With VASP (PBE), we obtain for the NV⁻ center in 3C-SiC with Ge at the cap site and Sn at both the side and back sites under (−2, +2, +2)% strain an axial zero-field splitting of 1773 MHz, a rhombic zero-field splitting parameter E of 47.5 MHz, a ¹³C isotropic hyperfine constant a at the C1 site of 116 MHz and a ¹³C dipolar hyperfine coupling b at C1 of 16.7 MHz.
With PBE spin-spin tensor, we obtain for the negative NV centre in a diamond crystal under (+2, +2, −2) percent strain an axial zero-field splitting of 2601 MHz and a rhombic zero-field splitting parameter E of 0.460 MHz.
With VASP (PBE), we obtain for the NV⁻ center in 3C-SiC with C at a side site under (+0.1, +2, −1.9)% strain an axial zero-field splitting of 1386 MHz, a rhombic zero-field splitting parameter E of 566 MHz and a ¹³C isotropic hyperfine constant a at the C1 site of 42.3 MHz.